Within TPSSh, Cs2AuBi (Cmcm, No. 63) is found to have a calculated largest eigenvalue gap in the neighborhood of the Fermi level of 1.691 eV and a calculated HOMO-LUMO gap of 1.691 eV.

Mo_V (15-fold site) in V6Cr7 (R-3m, No. 166) (1-in-24 replacement) was studied in SevenNet-0 (machine-learned potential), where its energy of substitution equals -0.25 eV.

Zr_Hf× (site 2 of 4) in Hf4ZrS6Se4 (P3m1, No. 156) (45 atoms per supercell, pure elements as reference) was studied in rVV10, where its E_f equals -0.04 eV.

Within optB88-vdW, a nanosheet of HfPt4S4Se6 (Cm, No. 8) (thickness of 2 layers) is found to have a direction-averaged hole mass mh (harmonic mean) of 0.272 m_0.